Fe2PtNi in R-3m was studied in DFT-PBEsol, where its total magnetic moment per atom equals 1.6 μB per atom. PrOCl in P4/nmm (-1.5% biaxial strain in the (001) plane) was studied in DFT (LDA), where its total magnetic moment per atom equals 0.7 μB per atom. SrMnO3 in C2221 was studied in DFT-r2SCAN (remark: not the ground state), where its total magnetic moment per atom equals 0.6 μB per atom. Cr2MnSb3 in P-3m1 (-0.5% biaxial strain in the (0001) plane) was studied in DFT-r2SCAN, where its total magnetic moment per atom equals 1.6 μB per atom. VSiC2 in P3m1 (spins ferromagnetic) was studied in DFT-r2SCAN, where its total magnetic moment per atom equals 0.2 μB per atom. Ta2V3C5 in P-6m2 (on the lattice of Ta2Nb3C5) was studied in revTPSS, where its total magnetic moment per atom equals 0.3 μB per atom. Within WC, ErGa3 in Pm-3m (at 15 GPa) is found to have a total magnetic moment per atom of 0.6 μB per atom. Within PW91, Co4TiAl3 in Im-3m is found to have a total magnetic moment per atom of 0.1 μB per atom. CaCu5-type LaCo5 (-0.75% biaxial strain in the (0001) plane) was studied in DFT-PBE, where its total magnetic moment per atom equals 1.1 μB per atom. When unstrained LaCo5 (CaCu5 type, P6/mmm) is measured, the saturation moment per atom is 1.18 μB. MgCuZn2O4 in Cm was studied in DFT-PBEsol, where its total magnetic moment per atom equals 0.1 μB per atom. Within DFT-r2SCAN, Co2Te2O9 in Fdd2 is found to have a total magnetic moment per atom of 0.2 μB per atom. Within DFT-PBE, W3VSi5 in Imm2 is found to have a total magnetic moment per atom of 0.1 μB per atom. Ba2RhVO6 in Fm-3m was studied in DFT-r2SCAN, where its total magnetic moment per atom equals 0.0 μB per atom. Within DFT-r2SCAN, KMnVF6 in Imma is found to have a total magnetic moment per atom of 0.0 μB per atom. Within DFT-r2SCAN, Sr2TiRuO6 in P4/mmm (remark: doubtful) is found to have a total magnetic moment per atom of 0.2 μB per atom. MnNiAgGe in F-43m was studied in AM05, where its total magnetic moment per atom equals 1.0 μB per atom.